First-principles data

| Formula | Symmetry | System | Theory | Remark | Result | experimental value |
|---|---|---|---|---|---|---|
| orthorhombic InO7Pt2Y | Imma, no. 74 | - | HISS | - | calculated band-gap energy 4.61 eV | - |
| Co2Ru4Ni6Cu3 | C2/m | - | PET-OMat-S (machine-learned potential) | - | mean atomic volume 11.8 Å^3/atom | - |
| Cu9In2Ge | I4/mmm | I4/mmm order with 67% unlike pairs | DFT-PBEsol | doubtful | density of states within about 0.4 eV of the Fermi energy 0.282 states/eV per atom; relative energy vs. P4/mmm ordering 9.342 meV per atom | - |
| rhombohedral vanadium trichloride | R-3, no. 148 | - | rev-vdW-DF2 | - | density of states within about 0.2 eV of the Fermi energy 0.957 states/eV per atom; electron spin polarization in an energy window around E_F 100 %; largest atomic spin magnetic moment 1.846 μB | - |
| tetragonal AgFe8 | I4/mmm, no. 139 | - | PET-OMat-S (machine-learned potential) | - | bulk modulus B_0 139 GPa | - |
| ZrIr3Ge2Si2 | Pm | - | DFT-PBEsol | - | density of states within about 0.2 eV of the Fermi energy 0.504 states/eV per atom | - |
| tetragonal Co5Ga2Mn | I4/mmm, no. 139 | - | DFT-PBEsol | - | lattice parameter along the a axis 4.016 Å; unit cell dimension c 11.27 Å; mass per unit volume 8.938 g/cm³; ⟨d_NN⟩ 2.438 Å; shortest Ga–neighbor distance in the first coordination shell 2.479 Å; largest Ga–ligand distance in the first coordination shell 2.483 Å | - |
| Cu4Ag2PdIn3Sn2 | Pm | +3% uniaxial strain along [001], other dimensions held | PET-MAD-S 1.6 (machine-learned potential) | - | E_strain 5.326 meV per atom; uniaxial stress σ (positive in tension) 2.868 GPa | - |
| orthorhombic B6NP5 | Pmm2, no. 25 | ε_biax = +1.5% in the (001) plane | DFT-r2SCAN | - | m_h* (harmonic average over directions) 0.283 mₑ; median of the energy distribution of optical transitions 6.574 eV; E_strain 6.065 meV per atom; mean in-plane stress (negative in compression) 6.130 GPa | - |
| Sr2Mo3O8 | C2/m | - | DFT-PBEsol | - | mean atomic volume 13.1 Å^3/atom | - |
| MgFe3O4 | Pm-3m | spins parallel | DFT-r2SCAN | - | magnetic moment 1.50 μB/atom | - |
| CuHg2ScSe4 | Cm | - | DFT-r2SCAN | - | calculated band-gap energy 0.32 eV | - |
| triclinic C4Cl4S3 | P-1, no. 2 | - | DFT (LDA) | - | calculated minimum direct band gap 1.646 eV | - |
| tetragonal Mn2Mo3Ni3Pt2 | P4/mmm, no. 123 | - | PET-OMat-S (machine-learned potential) | - | C44 124.2 GPa; VRH Poisson's ratio 0.311; longitudinal acoustic velocity (polycrystalline average) 5.153 km s⁻¹; aggregate shear-wave velocity V_S 2.697 km s⁻¹; Debye temperature from elastic wave velocities 375.1 K | - |
| monoclinic AsBi2Ru6SbTi4 | Cm, no. 8 | ε_biax = -3% in the (001) plane | DFT-PBEsol | - | E_strain 30.59 meV per atom; mean in-plane stress (negative in compression) -9.881 GPa | - |
| Sb3InTe6 | R3m | - | rev-vdW-DF2 | - | enthalpy of formation -0.16 eV per atom | - |
| monoclinic Be2F5K | C2, no. 5 | under uniaxial strain of -0.5% in the [001] direction | DFT-HSE06 | - | lattice parameter along the a axis 8.074 Å; b-axis lattice constant 4.505 Å; unit cell dimension c 6.043 Å; mass per unit volume 2.304 g/cm³; ⟨d_NN⟩ 1.673 Å; shortest F–neighbor distance in the first coordination shell 1.489 Å | - |
| monoclinic C4H21NO6 | P21/m, no. 11 | P = 0.5 GPa | HSE06+D3(BJ) | - | calculated band-gap energy 6.21 eV | - |
| Sn8Ge3C5 | Pm | - | PET-OMAD-S (machine-learned potential) | - | enthalpy of formation 0.63 eV per atom | - |
| NbNi2Al8 | Immm | +1.5% biaxial strain in the (100) plane | DFT (LDA) | - | calculated band-gap energy 0.00 eV | - |
| orthorhombic B4CoFe4Pd3 | Amm2, no. 38 | in the unit cell of Fe4CoNi3B4 | DFT-PBEsol | - | calculated band-gap energy 0.00 eV | - |
| trigonal elemental selenium | P3121, no. 152 | under uniaxial strain of +3% in the [11-20] direction | vdW-DF2 | - | calculated band-gap energy 0.69 eV | unstrained Se (hexagonal, P3121): band gap 1.74 eV (300 K, direct) |
| D019 MoCo3 | P63/mmc | -3% uniaxial strain along [1-100], other dimensions held | DFT-r2SCAN | - | density of states within about 0.2 eV of the Fermi energy 0.649 states/eV per atom; electron spin polarization in an energy window around E_F 18.67 %; largest atomic spin magnetic moment 0.725 μB | - |
| rhombohedral AgF7In2 | R-3m, no. 166 | under uniaxial strain of -2.25% in the [0001] direction | DFT-PBEsol | - | E_strain 2.430 meV per atom; uniaxial stress σ (positive in tension) -2.544 GPa | - |
| tetragonal Cr3NNi | P-4m2, no. 115 | in the unit cell of Cr3PtN | HSE12 | - | calculated band-gap energy 0.00 eV | - |
| rhombohedral Al4Bi3In3P4 | R3m, no. 160 | in the unit cell of In3Al4P4Sb3 | DFT-PBEsol | - | calculated band-gap energy 0.00 eV | - |
| cubic Lu3Sb4Sc | Pm-3m, no. 221 | - | PET-OMAD-S+D3(BJ) (machine-learned potential) | - | mean atomic volume 25.5 Å^3/atom | - |
| cubic BaCuH6Ti | F-43m, no. 216 | under uniaxial strain of +1% in the [111] direction | DFT-PBEsol | - | density of states within about 0.2 eV of the Fermi energy 0.722 states/eV per atom; electron spin polarization in an energy window around E_F 88.78 %; largest atomic spin magnetic moment 0.814 μB; E_strain -1.028 meV per atom; uniaxial stress σ (positive in tension) 0.454 GPa | - |
| MgAg2ZrSe4 | I-4 | - | DFT-r2SCAN | - | Debye temperature from elastic wave velocities 158.0 K | - |
| tetragonal Al2MnV | P4/mmm, no. 123 | (001) in-plane biaxial strain of +3%, no out-of-plane cell relaxation | DFT-PBEsol | - | ⟨d_NN⟩ 2.656 Å; shortest Mn–neighbor distance in the first coordination shell 2.621 Å; largest Mn–ligand distance in the first coordination shell 2.772 Å | - |
| BaAl2Ga2O7 | P63/m | at 1.5 GPa | PET-OMAD-S (machine-learned potential) | - | mean atomic volume 12.1 Å^3/atom | - |
| monoclinic Al2Ti2W | C2/m, no. 12 | - | PET-OMat-S (machine-learned potential) | - | bulk modulus B_0 133 GPa | - |